Calculated properties

Al<sub>3</sub>As<sub>2</sub>Sb (No. 119), germanium on the antimony site, on 1 of 5 sublattice sites
functional: PET-OMat-S (machine-learned potential)
substitution energy: 0.6 eV

Sn<sub>2</sub>Zn<sub>3</sub>Ag<sub>3</sub> (No. 6), ε<sub>biaxial</sub> = -0.5%, strain plane (010) in the ordered-cell basis
functional: DFT (PBEsol)
average DOS within approximately ±0.4 eV of the Fermi level: 0.302 states/eV per atom